First-principles data

MnSn$_2$F$_6$ (C2/c, monoclinic) was studied in r²SCAN+U, where its theoretical volume deformation potential of the band gap a$_V$ equals 0.51 eV, its theoretical volume deformation potential of the minimum direct band gap equals -0.58 eV and its logarithmic derivative of the magnetic moment with respect to volume equals 0.00.
Within r²SCAN+U, SrEuNiO$_2$Br$_2$ (I4mm, tetragonal) is found to have a theoretical volume deformation potential of the band gap a$_V$ of -0.53 eV, a theoretical volume deformation potential of the minimum direct band gap of -0.39 eV and a logarithmic derivative of the magnetic moment with respect to volume of -0.01.
AuCrO$_4$ (P2$_1$/m, monoclinic) was studied in r²SCAN+U, where its theoretical volume deformation potential of the band gap a$_V$ equals 0.15 eV and its theoretical volume deformation potential of the minimum direct band gap equals 0.09 eV.